First-principles data

When Mo on the Ti site at the (131) twin boundary in C54 TiSi2 (one solute atom per 0.73 nm², with a the shortest axis and c the longest) is calculated with PBEsol (remark: not checked against measurements), the Δ(2γ_int) per solute atom in the Rice-Wang model, solute at its most stable site on either fracture surface (negative = embrittling) is -0.13 eV.
When an O atom (bonded to 3 Ga; 3.71 Å from the defect) at interstitial H (charge -1; as a hydroxyl; nearest metals Ga at 2.6 Å, Ga at 2.6 Å, In at 2.6 Å, Ga at 2.6 Å and In at 2.7 Å) in a-InGaZnO (In:Ga:Zn = 3:2:1) is calculated with r²SCAN (remark: such values missed their lab check; a learned potential made the glass; it may ionize in a larger cell; metals trap two of the electrons, and in HSE06 such forms are almost never as stable as charge +1), the oxygen-17 quadrupolar coupling C_Q is 6.28 MHz and the quadrupolar asymmetry parameter ηQ is 0.25.
When the breakup of surface-bound CH3OH into adsorbed CH3 and OH fragments on the (110) face of molybdenum already carrying 1.8 CH2CHCHCH2 per square nanometer (1.12 nm² cell) is calculated with r²SCAN+rVV10//rev-vdW-DF2 (remark: the same calculation in rev-vdW-DF2 missed its lab check on clean surfaces' barriers; the layer has a lower arrangement that the search missed), the reaction barrier measured from the adsorbed reactant is 0.99 eV, the transition-state energy relative to the separately adsorbed products is 3.17 eV and the transition-state destabilisation relative to the clean surface, both energies referenced to the gas (positive = less stable) is -0.03 eV.
When gaseous RuH2Cl2 (name: dichlorodihydridoruthenium) is calculated with G0W0@ωB97X-D3(BJ)//ωB97X-D3(BJ) (remark: not checked against measurements), the ionisation energy of occupied level 1, counted from the highest, degenerate levels grouped is 10.3 eV, the ionisation energy of occupied level 2, counted from the highest, degenerate levels grouped is 10.3 eV, the ionisation energy of occupied level 3, counted from the highest, degenerate levels grouped is 11.2 eV, the ionisation energy of occupied level 4, counted from the highest, degenerate levels grouped is 11.7 eV, the ionisation energy of occupied level 5, counted from the highest, degenerate levels grouped is 11.7 eV and the ionisation energy of occupied level 6, counted from the highest, degenerate levels grouped is 12.4 eV.
When an O atom (bonded to 3 In; 2.85 Å from the defect) at an O vacancy with one H 2.5 Å away (charge -1; as H on metal; the missing O was bonded to 2 In, 1 Ga and 1 Zn; the metals nearest to the vacant site are In at 1.6 Å, Ga at 1.7 Å, Zn at 2.3 Å, In at 2.6 Å and In at 3.5 Å) in a-InGaZnO (In:Ga:Zn = 2:3:1) is calculated with LAK on r²SCAN geometries (remark: such values missed their lab check; a learned potential made the glass; metals trap two of the electrons, and in HSE06 such forms are almost never as stable as charge +1; the sign means little, as η is near 1), the oxygen-17 quadrupolar coupling C_Q is -4.19 MHz.
We ran harmonic transition-state theory on rev-vdW-DF2 on the reaction Co(iPr-dad)2* → Co(CH3CH(CH3)NCHCNCH(CH3)CH3)(iPr-dad)* + H* on Co/Si-terminated CoSi(100) precovered with 14.1 Si per nm² (1.56 nm² cell, iPr-dad: 1,4-diisopropyl-1,4-diazabutadiene) (remark: this method missed its lab check on clean surfaces' barriers; the surface itself rearranges; may be too fast, as any rise to the separated fragments isn't counted) and found that its log10 of the rate constant of the forward reaction in s⁻¹ at 200 °C is 3.8, its log10 of the rate constant of the forward reaction in s⁻¹ at 300 °C is 5.5, its log10 of the rate constant of the forward reaction in s⁻¹ at 400 °C is 6.7 and its log10 of the reactive sticking probability at 300 °C is -1.0.
When O_i near the SiO2/4H-SiC(11-20) interface (1.4 Å into the 4H-SiC from interface 1, bonded to 2 Si at charge +2, bonded to 3 Si at charge -2) is calculated with TASK (remark: one site in one model; shallow levels aren't counted; includes a wider rearrangement of the stack; its rebonding leaves an atom further out short of a bond; the defect moves or rebonds away from this site), the equilibrium charge state for EF = E_VBM of 4H-SiC is 1 e and the equilibrium charge state at EF = EC in 4H-SiC is 0.00 e.
When the removal of one surface atom as AlCl3(g) on initially bare α-Al2O3(1-102), after replacing 1.6 O per nm² by 2 Cl each (1.22 nm² cell) is calculated with RPBE//r²SCAN+rVV10 (remark: not checked against measurements; a rebuilt layer, which a real surface needn't reach; an upper bound), the minimum removal energy over the sites sampled, any ligands coming from the surface is 2.52 eV.
We ran PBEsol ΔSCF on HSE06 geometries on an O atom (bonded to 3 Si at 1.74 to 1.77 Å; 4.5 Å from the defect's centre; 5.7 Å into the amorphous SiO2 from the interface) at an O vacancy (charge +2; 3.2 Å into the amorphous SiO2 from the interface) in a stack of amorphous InGaZnO4 with an amorphous SiO2 overlayer (remark: atoms' shifts narrowly missed their lab check; one small model of the interface; includes a wider rearrangement of the stack; atoms move off their sites; not converged with the cell's size) and found that its EB(O 1s, with defect) − EB(O 1s, same atom without defect) is 3.06 eV and its O 1s ΔBE, initial-state part (with defect minus without, same atom) is 3.35 eV.
We ran r²SCAN on an O atom (bonded to 2 Ga and 1 Zn; 3.01 Å from the defect) at an O vacancy holding two H (charge +2; as one H on metal and a hydroxyl; the missing O was bonded to 2 Ga and 1 Zn; nearest metals Zn at 1.7 Å, Ga at 1.8 Å, Ga at 3.0 Å, Ga at 3.1 Å and Ga at 3.6 Å) in amorphous ternary oxide containing gallium and zinc in a mole ratio of 1 to 1 (remark: not checked against measurements; a learned potential made the glass; includes a lasting rearrangement of the glass; without the cell's charged background, about 0.2 eV higher per unit of positive charge; with the core hole its sign may differ) and found that its initial-state chemical shift of the O 1s binding energy from its mean in the defect-free film is 0.18 eV and its initial-state O 1s core-level shift (CLS) from the same atom's binding energy in the pristine structure is 0.08 eV.
When Pd on Si's site in beta-Si3N4 (P63/m) (charge +1, spin 1/2, about Cs symmetry, nucleus: N with 2 Si at 1.72 to 1.74 Å and 1 Pd at 1.96 Å, 1.96 Å from the atom with the most spin, mean of 2 alike) is calculated with HSE06, the ¹⁴N principal hyperfine coupling constant (smallest in magnitude) is -2.07 MHz, the principal component of A(¹⁴N) with the second-largest magnitude is -7.70 MHz, the principal ¹⁴N hyperfine coupling constant of largest magnitude is 28.5 MHz and the core contribution to A_iso(¹⁴N) is -9.06 MHz.
We ran HSE06 on defect complex of an oxygen vacancy and an added hydrogen atom near the a-HfO2/a-Al2O3 heterointerface (5.0 Å into the amorphous Al2O3 from interface 1) (remark: one site in one model; includes a wider rearrangement of the stack; an unsure charge correction; not checked against measurements) and found that its binding energy Eb referenced to an isolated H atom, positive for a bound state, with the defect charge unchanged at +1 is 3.46 eV.
When an O atom (bonded to 2 Ga and 1 Zn; 3.31 Å from the defect) at an O vacancy with one H 2.5 Å away (charge -1; as H on metal; the missing O was bonded to 1 Ga and 3 Zn; the metals nearest to the vacant site are Ga at 1.6 Å, Zn at 1.6 Å, Zn at 1.7 Å, Zn at 2.5 Å and Ga at 3.2 Å) in amorphous Ga-Zn oxide (Ga:Zn = 1:5) is calculated with LAK on r²SCAN geometries (remark: such values missed their lab check; a learned potential made the glass; metals trap two of the electrons, and in HSE06 such forms are almost never as stable as charge +1), the oxygen-17 quadrupolar coupling C_Q is 4.83 MHz.
We ran PBE0-D3(BJ)//ωB97X-D3(BJ) on the abstraction Si(CH3)4(g) + Br(g) → Si(CH2)(CH3)3(g) + HBr(g) and found that its ΔHr(T = 298 K) is 54.1 kJ/mol.
When an O atom (bonded to 1 In, 2 Ga and 1 Zn; 3.43 Å from the defect) at interstitial H (charge +1; as a hydroxyl; nearest metals Ga at 2.3 Å, In at 2.6 Å, Ga at 2.8 Å, Ga at 2.8 Å and Ga at 2.9 Å) in a-InGaZnO (In:Ga:Zn = 1:2:1) is calculated with r²SCAN (remark: such values missed their lab check; a learned potential made the glass), the oxygen-17 quadrupolar coupling C_Q is 2.19 MHz and the quadrupolar asymmetry parameter ηQ is 0.49.
When a Si atom (bonded to 3 C and Cl) of intact adsorbed SiMe3Cl on bare zinc-blende ZnS(110) (coverage 0.82 per nm²) is calculated with r²SCAN on r²SCAN+rVV10 geometries, the ground-state q_Bader(Si) is 2.79 e, the atoms-in-molecules (AIM) charge on Si with the core vacancy present and its charge counted is 1.86 e and the Bader electrons gained by the adsorbate upon core-hole creation (overestimates the charge transfer) is 0.11.
We ran PBEsol ΔSCF on r²SCAN+rVV10 geometries on a C atom (in a molecule with no bond to the surface; bonded to 3 H and C; one of 2 alike) of intact adsorbed Et2S on (101)-oriented α-cristobalite SiO2 with a single-silanol surface concentration of 4.9 × 10¹⁴ cm⁻² (coverage 0.61 per nm²) (remark: its lab check passed, but had no case like this) and found that its C 1s binding energy (referenced to the vacuum level of the adsorbate-free surface, calibrated to one measured line) is 290.21 eV.
We ran PBEsol on randomly placed S atoms on Al sites in cubic AlNi (Pm-3m) (11.8 per 100 lattice sites, or 24% of the Al sites) (remark: the lattice partly rebuilt itself on relaxing; not fully relaxed) and found that its density of states at the Fermi level is 0.38 states/(eV atom).
We ran CCSD(T)//ωB97X-D3(BJ) on the gas-phase dissociation Zr(OEt)2 → Zr(OEt) + OEt (remark: not checked against measurements; a ground state's spin is unsure; a structure keeps a stray imaginary mode) and found that its bond strength (BDE, 0 K) is 4.94 eV.
When layered hexagonal (held flat) AlN with Y on 8.33% of the cation sites (clamped to the wurtzite phase's (0001) plane at +2% biaxial strain, one quasi-random Al44Y4N48 cell) is calculated with HSE06 on r²SCAN+rVV10 geometries (remark: this method missed its lab check), the calculated band gap Eg (counting any defect levels) is 3.85 eV.
We ran ωB97M-V/SMD//B3LYP-D4 on the second transition state in the aqueous oxidation of the Cd-S bond of Cd(OH)(H2O)2-SH (a cluster model of CdS) by H2O2 (3 further explicit waters, etchant at 1 mol/L, multistep oxidation; at this point: S-O forms, Cd-S breaks, O-O breaks and H transfer) (remark: probably too high, as this functional overestimates saddles with a long O-O bond) and found that its Wiberg bond index (WBI) for the Cd-S bond to the departing group is 0.23, its central Cd atomic charge (IAO) is 1.54 e and its IAO charge on the leaving S is -0.56 e.
When the band of the rock of CH3 bonded to Si (the 3rd highest in wavenumber of 3 such; one mode per cell) at the reacting site before the step Cl* + SiMe3* → SiMe3Cl (earlier: SiMe3Cl dissociates at its bond to Cl) on bare Ir(111) (1.0 nm² cell) is calculated with rev-vdW-DF2 (remark: not checked against measurements), the infrared intensity per cell for polarization perpendicular to the surface is 0.0 km/mol.
When SiHCl3* dissociation into SiCl3* and H* on Si-terminated TaSi2(10-12) with 7.9 preadsorbed Br atoms per nm² (1.53 nm² cell) is calculated with rev-vdW-DF2 (remark: this method missed its lab check on clean surfaces' barriers; the surface itself rearranges; the layer has a lower arrangement that the search missed; the barrier may be too high, as the path starts above the reactants' lowest state; the layer rearranges into a higher form than its reference, and a lower one may exist; may include a further rebuilding of the surface), the reaction barrier measured from the adsorbed reactant is 2.18 eV.
We ran PBE0-D3(BJ)//ωB97X-D3(BJ) on the gas-phase dissociative ionization e⁻ + BMe2Ph → BMePh + CH3⁺ + 2 e⁻ (remark: not checked against measurements) and found that its 0 K thermochemical threshold energy is 14.29 eV.